Calculated properties

When a Zn atom (with a share of the trapped electrons; neighbours O at 1.85 and 2.10 Å; nearest metal Zn at 2.42 Å; 3.02 Å from the defect) at interstitial H (charge -1; as a hydroxyl; nearest metals Zn at 2.4 Å, Zn at 2.4 Å, In at 2.6 Å, Zn at 2.7 Å and In at 2.9 Å) in amorphous ternary oxide containing indium and zinc in a mole ratio of 1 to 5 is calculated with DFT (r2SCAN) (remark: not checked against measurements; a learned potential made the glass; it may ionize in a larger cell; metals trap two of the electrons, and in HSE06 such forms are almost never as stable as charge +1; without the cell's charged background, about 0.2 eV higher per unit of positive charge; with the core hole its sign may differ), the Zn 1s binding energy shift in the initial-state approximation, relative to the Zn mean in the pristine film is 1.01 eV and the initial-state ΔBE(Zn 1s) vs. the same atom without the defect is 1.42 eV.
When the reaction O-H* + SiHMe3 → O-SiMe3* + H2 (first ligand exchange) on α-cristobalite SiO2(101) with 4.9 single silanols per nm² (1.63 nm² cell) is calculated with rev-vdW-DF2//r2SCAN+rVV10 (remark: not checked against measurements), the binding energy of the reactant to the surface (negative if bound) is -0.40 eV, the energy of reaction ΔE$_r$ (reactants and products both separated) is -1.30 eV, the E(adsorbed products before desorption) − E(separated reactants) is -1.38 eV and the desorption energy of the gas-phase product is 0.08 eV.